According to HSE06//r2SCAN+rVV10, mixed H/F-terminated Ge(100)-(2×1), made from the one-H-per-dimer-atom surface by replacing 1.6 H per nm² with F (1.28 nm² surface cell) (remark: r2SCAN+rVV10 missed its lab check on level shifts) has a highest occupied level of the slab's upper half (relative to vacuum) of -5.70 eV and a lowest unoccupied level of the slab's upper half (relative to vacuum) of -3.93 eV.